First-principles data

When VCrGa (space group #107) is calculated with hybrid DFT (HSE06), the computed band gap is 0.63 eV. We ran r²SCAN+rVV10 on RuAuSb6 (space group C2/m) and found that its ΔE$_f$ is -0.11 eV per atom. We ran DFT (r2SCAN) on Ti3ZnGa2 (space group P4/mmm) and found that its Ti 3d electron count per atom (filled states) is 3.0, its occupied Ti 3d band centre relative to E$_F$ is -1.66 eV, its Zn 3d electron count per atom (filled states) is 9.9, its occupied Zn 3d band centre relative to E$_F$ is -7.28 eV, its Ga 4s electron count per atom (filled states) is 1.1 and its occupied Ga 4s band centre relative to E$_F$ is -7.05 eV. We ran r²SCAN+U on Li$_5$MoO$_5$ (space group #12) and found that its principal component of the electric field gradient at the molybdenum site is -4.96 ×10²¹ V/m², its η$_Q$(Mo) is 0.03, its modulus of the molybdenum nuclear quadrupole coupling e²Qq/h is 2.64 MHz and its max. NQR freq. (Mo) is 0.791 MHz. When the 121Sb Mössbauer spectrum of FeNiSb4 (space group P2/m) is calculated with DFT (r2SCAN), the average Mössbauer isomer shift (IS) referenced to InSb is -0.55 mm/s. We ran DFT (r2SCAN) on LaInAl (space group #71) and found that its real part of the dielectric function at 633 nm is 2.6 and its absorptive part ε$_2$ of the complex permittivity for 633 nm light is 16. We ran r²SCAN + SOC on Ca$_2$YAgS$_4$ (space group #10) and found that its spin splitting ΔE$_{VB}$ is 0.00 meV, its spin-splitting coefficient α$_{VB}$ is 0.00 eV Å, its spin-orbit-induced spin splitting in the conduction band is 0.00 meV and its conduction-band spin-splitting coefficient α is 0.00 eV Å. When Mn$_4$OF$_6$ (space group #186) is calculated with r²SCAN+U shifted to the HSE06 gap, the refractive index in the long-wavelength limit is 1.64, the electronic part of the relative permittivity (ε$_{el}$) is 2.69, the refractive index n (λ = 589 nm) is 1.66, the Δn(λ → ∞) is 0.013, the optical birefringence at 589 nm is 0.014 and the Abbe number is 49.